{"compound": "CsPtUO6", "space_group": "Imma", "method": "DFT-r2SCAN", "resistivity times mean free path along worst axis [×10⁻¹⁶ Ω m²]": 79.6}
{"compound": "La2Ni3AlSi4", "space_group": "P-4m2, tetragonal", "method": "DFT-r2SCAN", "resistivity times mean free path along worst axis [×10⁻¹⁶ Ω m²]": 46.9}
{"compound": "Zr3Se4", "space_group": "Cmmm, orthorhombic", "method": "DFT-r2SCAN", "resistivity times mean free path along worst axis [×10⁻¹⁶ Ω m²]": 19.3}
{"compound": "ScCu2Ga3", "space_group": "Immm, orthorhombic", "method": "DFT-r2SCAN", "resistivity times mean free path along worst axis [×10⁻¹⁶ Ω m²]": 23.6}
{"compound": "Ir3Zn22", "space_group": "C2/m, monoclinic", "method": "DFT-r2SCAN", "resistivity times mean free path along worst axis [×10⁻¹⁶ Ω m²]": 20.3}
{"compound": "Hf2TiPdN", "space_group": "P4/mmm", "method": "DFT-r2SCAN", "resistivity times mean free path along worst axis [×10⁻¹⁶ Ω m²]": 20.7}
{"compound": "Au5Ga2Sb2", "space_group": "P-1, triclinic", "method": "DFT-r2SCAN", "resistivity times mean free path along worst axis [×10⁻¹⁶ Ω m²]": 17.2}
{"compound": "V3SiB4", "space_group": "Pmmm", "method": "DFT-r2SCAN", "resistivity times mean free path along worst axis [×10⁻¹⁶ Ω m²]": 24.6}
{"compound": "Li3Cr2PaSe6", "space_group": "C2/m, monoclinic", "method": "DFT-r2SCAN", "resistivity times mean free path along worst axis [×10⁻¹⁶ Ω m²]": 261, "spin polarisation of current [%]": 100}
{"compound": "Dy2Pt7In16", "space_group": "Cmmm", "method": "DFT-r2SCAN", "resistivity times mean free path along worst axis [×10⁻¹⁶ Ω m²]": 36.2}
{"compound": "Ca8AgSn2", "space_group": "C2/m, monoclinic", "method": "DFT-r2SCAN", "resistivity times mean free path along worst axis [×10⁻¹⁶ Ω m²]": 52.1}
{"compound": "neptunium diboride (NpB2)", "space_group": "P6/mmm, hexagonal", "method": "DFT-r2SCAN", "resistivity times mean free path along worst axis [×10⁻¹⁶ Ω m²]": 12.2, "spin polarisation of current [%]": -14}
{"compound": "Au8In2Al3", "space_group": "Cmmm, orthorhombic", "method": "DFT-r2SCAN", "resistivity times mean free path along worst axis [×10⁻¹⁶ Ω m²]": 15.3}
{"compound": "La2IrIn8", "space_group": "P4/mmm, tetragonal", "method": "DFT-r2SCAN", "resistivity times mean free path along worst axis [×10⁻¹⁶ Ω m²]": 35.4}
{"compound": "AcRu2Si2", "space_group": "I4/mmm", "method": "DFT-r2SCAN", "resistivity times mean free path along worst axis [×10⁻¹⁶ Ω m²]": 29.2}
{"compound": "Y5Ni2Al3", "space_group": "Cmcm, orthorhombic", "method": "DFT-r2SCAN", "resistivity times mean free path along worst axis [×10⁻¹⁶ Ω m²]": 37.8}
{"compound": "Zr5W", "space_group": "Cm, monoclinic", "method": "DFT-r2SCAN", "resistivity times mean free path along worst axis [×10⁻¹⁶ Ω m²]": 15.9}
{"compound": "Sc5ZrNi6", "space_group": "Cmmm", "method": "DFT-r2SCAN", "resistivity times mean free path along worst axis [×10⁻¹⁶ Ω m²]": 9.42}
{"compound": "Sc2FePd9", "space_group": "P4/mmm, tetragonal", "method": "DFT-r2SCAN", "resistivity times mean free path along worst axis [×10⁻¹⁶ Ω m²]": 21.9, "spin polarisation of current [%]": 16}
{"compound": "ZrSbSe4", "space_group": "C2/m, monoclinic", "method": "r2SCAN+rVV10", "resistivity times mean free path along worst axis [×10⁻¹⁶ Ω m²]": 149}
{"compound": "SrMg2Ag2", "space_group": "I4/mmm, tetragonal", "method": "DFT-r2SCAN", "resistivity times mean free path along worst axis [×10⁻¹⁶ Ω m²]": 16.9}
{"compound": "La2Ga6Al", "space_group": "P-3m1, trigonal", "method": "DFT-r2SCAN", "resistivity times mean free path along worst axis [×10⁻¹⁶ Ω m²]": 35.3}
{"compound": "PbV4Se8", "space_group": "C2/m, monoclinic", "method": "DFT-r2SCAN", "resistivity times mean free path along worst axis [×10⁻¹⁶ Ω m²]": 647, "spin polarisation of current [%]": 94}
{"compound": "Cu6AuGa2", "space_group": "Immm, orthorhombic", "method": "DFT-r2SCAN", "resistivity times mean free path along worst axis [×10⁻¹⁶ Ω m²]": 12.5}
{"compound": "NaBi", "space_group": "P4/mmm, tetragonal", "method": "r2SCAN+rVV10", "resistivity times mean free path along worst axis [×10⁻¹⁶ Ω m²]": 34.6}
{"compound": "Zr5Si3", "space_group": "I4/mcm, tetragonal", "method": "DFT-r2SCAN", "resistivity times mean free path along worst axis [×10⁻¹⁶ Ω m²]": 38.0}
{"compound": "Au3Ge2Sb2", "space_group": "C2/m, monoclinic", "method": "DFT-r2SCAN", "resistivity times mean free path along worst axis [×10⁻¹⁶ Ω m²]": 24.7}
{"compound": "Y2ScSe3", "space_group": "Immm, orthorhombic", "method": "DFT-r2SCAN", "resistivity times mean free path along worst axis [×10⁻¹⁶ Ω m²]": 13.6}
{"compound": "CaCo2Ga2", "space_group": "P4/nmm, tetragonal", "method": "DFT-r2SCAN", "resistivity times mean free path along worst axis [×10⁻¹⁶ Ω m²]": 87.0}
{"compound": "LaNi3Ir2", "space_group": "Cmmm, orthorhombic", "method": "DFT-r2SCAN", "resistivity times mean free path along worst axis [×10⁻¹⁶ Ω m²]": 14.0}
{"compound": "Ba3LaAu2Ga6", "space_group": "P6/mmm", "method": "DFT-r2SCAN", "resistivity times mean free path along worst axis [×10⁻¹⁶ Ω m²]": 22.9}
{"compound": "Nb2RhIr", "space_group": "P4/mmm, tetragonal", "method": "DFT-r2SCAN", "resistivity times mean free path along worst axis [×10⁻¹⁶ Ω m²]": 6.23}